{"formula": "Zn3CdSe2STe", "sg": "Pmm2, No. 25", "xc": "r2SCAN", "mean bond length at the Zn site for 4-fold coordination [Å]": 2.499}
{"formula": "sodium silver chloride Na2Ag3Cl5", "sg": "C2/m, No. 12", "case": "(0 1 0) face, 3.9 Å film", "xc": "PBE+D3", "ionization potential (IP) [eV]": 5.47}